Calculated properties

[PET-OMat-S (machine-learned potential)] HfTi4C5 (C2/m), (100) surface, 8.9 Å film: surface formation energy = 3.48 J/m^2
[hybrid DFT (HSE06)] orthorhombic Ca1 La2 Pd1 Pt2 Sn3 (Amm2, orthorhombic), (110) surface, film thickness 7.9 Å: calculated bandgap energy = 0.00 eV
[HSE12s] tetragonal Pt1 Ta1 (P4/nmm, tetragonal), (110) surface, film thickness 14.2 Å: calculated bandgap energy = 0.00 eV; vs experiment: bulk Pt1 Ta1 (phase not stated): band gap = 0 eV (a metal, no gap)
[DFT (r2SCAN)] monoclinic Bi1 Ir1 Sb1 (P2_1/c, monoclinic): minimum distance between any two atoms = 2.611 angstrom
[WC] tetragonal Au1 Hf1 Pt1 Zr1 (P4mm, tetragonal) (remark: doubtful: it includes the strain energy of another functional's geometry): mixing enthalpy with respect to P4mm HfZrAu2 and P4mm HfZrPt2 = 4.514 meV/atom
[hybrid DFT (HSE06)] La2Pt2In (P4/mbm), (100) surface, 3.9 Å film (remark: doubtful: it includes the strain energy of another functional's geometry): surface formation energy = 1.08 J/m^2
[rMS-RPBEl] orthorhombic Mo1 Nb1 W6 (Cmmm, orthorhombic): electronic density of states near the Fermi level (within about 0.4 eV) = 0.418 states/eV per atom
[DFT (PBEsol)] orthorhombic Al1 O4 V1 (Cmcm, orthorhombic), (110) surface, film thickness 9.1 Å: calculated bandgap energy = 1.21 eV
[vdW-DF3-opt1] SrCa8Bi6 (R-3): calculated lowest direct band-gap energy E_dir = 0.529 eV
[DFT (r2SCAN)] InGa3Al2Sb6 (P2), Ge substituting for Ga (6-fold site), 1 in 12 (remark: doubtful: the cells may differ in a second way, such as a distortion that only some of them made, so their differences needn't come from the stated change): electronic density of states near the Fermi level (within about 0.4 eV) = 0.355 states/eV per atom
[DFT (LDA)] rhombohedral Ag2 Cl6 Rh1 (R-3, rhombohedral), two-dimensional crystal, 1L (remark: doubtful): electron work function = 6.84 eV
[hybrid DFT (HSE06)] rhombohedral Bi1 Sc2 Te1 (R-3m, rhombohedral), (11-20) surface, film thickness 4.2 Å: calculated bandgap energy = 0.00 eV
[DFT (PBEsol)] trigonal Ba2 O2 Se1 Te1 Zn2 (P3m1, trigonal): E_f = -1.72 eV atom⁻¹
[DFT (r2SCAN)] tetragonal Hf1 Pt1 Rh1 Zn1 (I-4m2, tetragonal), neutral v_Pt defect, 32-site supercell: electronic density of states near the Fermi level (within about 0.4 eV) = 0.335 states/eV per atom
[PET-OMat-S (machine-learned potential)] hexagonal Al2 P1 Zr6 (P-62m, hexagonal): E_f = -0.61 eV atom⁻¹
[r2SCAN+rVV10] monoclinic Ge2 Hf1 O8 Ti1 (Cm, monoclinic), neutral v_Ge defect (site 1 of 2), 36-atom supercell, referenced to the pure elements: E_f = 11.39 eV
[DFT (PBEsol)] rhombohedral S1 Sc2 Si1 (R-3m, rhombohedral), (11-20) surface, film thickness 5.5 Å: electron work function = 3.95 eV
[DFT (LDA)] hexagonal S1 V1 (P-6m2, hexagonal), (11-20) surface, film thickness 10.9 Å: electronic density of states near the Fermi level (within about 0.2 eV) = 0.752 states/eV per atom, spin polarisation in the vicinity of the Fermi level = 11.36 %, maximum atom-resolved spin moment = 1.828 Bohr magnetons
[r2SCAN+rVV10] cubic Ni1 Si2 (Fm-3m, cubic), Hf_Ni defect, substitution level 1/8: electronic density of states near the Fermi level (within about 0.4 eV) = 0.356 states/eV per atom
[MACE-MPA-0 (machine-learned potential)] hexagonal Ag2 La1 Sn1 (P6_3/mmc, hexagonal): frequency of the lowest Γ-point optical mode (negative values denote imaginary frequencies) = 58.24 cm⁻¹
[hybrid DFT (HSE06)] LiO2 (Pa-3), (001) surface, 9.6 Å film: calculated bandgap energy = 1.78 eV
[rVV10] HfVS2Se2 (Cm), sheet, 2 layers: energy of cleavage = 0.43 J/m^2
[SCAN] ilmenite-type MgGeO3, (10-11) surface, film thickness 4.1 Å: VBM depth below vacuum = 5.62 eV
[v2-sregTM] Ag1 Au1 Hf1, (110) slab, approximately 8 Å thick, with Hg on the outermost Ag sites: electronic density of states near the Fermi level (within about 0.2 eV) = 0.658 states/eV per atom